Compound  Method  Interfacial energy σ [J m-2]
TaSi2 on Si(110), with segregated N  r²SCAN  1.32
PtSi on Si(110), with segregated P  r²SCAN  0.51
ScNi<sub>2</sub>Ga–Ga<sub>2</sub>AsSb (110) interface  r²SCAN  0.25
Ca<sub>2</sub>In–β-Ga<sub>2</sub>O<sub>3</sub> (001) interface  r²SCAN  -3.22